{"formula": "PtN4H6O4", "sg": "C2/m, No. 12", "experimental value": "PtN4H6O4 (phase not stated): refractive index 1.8 (at 589 nm, greatest principal value)", "xc": "r2SCAN+rVV10 shifted to the HSE06 gap", "refractive index extrapolated to infinite wavelength": 1.83, "electronic part of the relative permittivity (ε_el)": 3.34, "refractive index at 589 nm": 1.87, "birefringence in the long-wavelength limit": 0.346, "birefringence Δn at 589 nm": 0.376, "Abbe value": 25}
{"formula": "Fr2PuI6", "sg": "Fm-3m", "xc": "r2SCAN+rVV10 shifted to the HSE06 gap", "refractive index extrapolated to infinite wavelength": 2.18, "electronic part of the relative permittivity (ε_el)": 4.77, "refractive index at 589 nm": 1.98, "photon energy hν at the 1 per micron onset of direct absorption [eV]": 1.40, "calculated energy difference ΔE (absorption onset minus band gap) [eV]": 0.14, "photon energy hν at the 10 per micron onset of direct absorption [eV]": 1.69}
{"formula": "neodymium scandium oxide Nd3ScO6", "sg": "R-3, No. 148", "xc": "r2SCAN shifted to the HSE06 gap", "refractive index extrapolated to infinite wavelength": 1.96, "electronic part of the relative permittivity (ε_el)": 3.84, "refractive index at 589 nm": 1.99, "birefringence in the long-wavelength limit": 0.012, "birefringence Δn at 589 nm": 0.012, "Abbe value": 39}
{"formula": "Ag3SeF", "sg": "R3, No. 146", "xc": "r2SCAN shifted to the HSE06 gap", "refractive index extrapolated to infinite wavelength": 2.64, "electronic part of the relative permittivity (ε_el)": 6.95, "refractive index at 589 nm": 2.90, "birefringence in the long-wavelength limit": 0.057, "birefringence Δn at 589 nm": 0.114, "photon energy hν at the 1 per micron onset of direct absorption [eV]": 1.56}
{"formula": "manganese iron niobium oxide Mn3FeNb8O24", "sg": "P2, No. 3", "xc": "r2SCAN+U shifted to the HSE06 gap", "refractive index extrapolated to infinite wavelength": 2.31, "electronic part of the relative permittivity (ε_el)": 5.34, "refractive index at 589 nm": 2.43, "birefringence in the long-wavelength limit": 0.109, "birefringence Δn at 589 nm": 0.143, "photon energy hν at the 1 per micron onset of direct absorption [eV]": 2.69}
{"formula": "KFe(CO3)(PO4)", "sg": "P21", "xc": "r2SCAN+U shifted to the HSE06 gap", "refractive index extrapolated to infinite wavelength": 1.86, "electronic part of the relative permittivity (ε_el)": 3.47, "refractive index at 589 nm": 2.02, "birefringence in the long-wavelength limit": 0.502, "birefringence Δn at 589 nm": 1.088, "photon energy hν at the 1 per micron onset of direct absorption [eV]": 1.39}
{"formula": "FeCoLaSrO6", "sg": "Cm, No. 8", "xc": "r2SCAN+U shifted to the HSE06 gap", "refractive index extrapolated to infinite wavelength": 3.17, "electronic part of the relative permittivity (ε_el)": 10.1, "refractive index at 589 nm": 2.57, "birefringence in the long-wavelength limit": 0.017, "birefringence Δn at 589 nm": 0.226, "photon energy hν at the 1 per micron onset of direct absorption [eV]": 1.70}
{"formula": "rubidium lanthanum dysprosium selenide Rb3La2DySe6", "sg": "C2/m, No. 12", "xc": "r2SCAN+rVV10 shifted to the HSE06 gap", "refractive index extrapolated to infinite wavelength": 2.24, "electronic part of the relative permittivity (ε_el)": 5.01, "refractive index at 589 nm": 2.38, "birefringence in the long-wavelength limit": 0.114, "birefringence Δn at 589 nm": 0.155, "Abbe value": 11}